{"formula": "Cd₆STe₅", "sg": "P3m1", "xc": "MACE-MPA-0 (machine-learned potential)", "mean atomic volume [Å³/atom]": 35}
{"formula": "YVNi₄", "sg": "F4̄3m", "xc": "PET-OMat-S (machine-learned potential)", "remark": "not the ground state", "bulk modulus [GPa]": 130}